Simulation summary

AlIn4P2Sb3 (Cm)
functional: HSE12s
remark: doubtful: it includes the strain energy of another functional's geometry
E_mix (ref. In5P2Sb3 and Al5P2Sb3, both Imm2): 13.37 meV/atom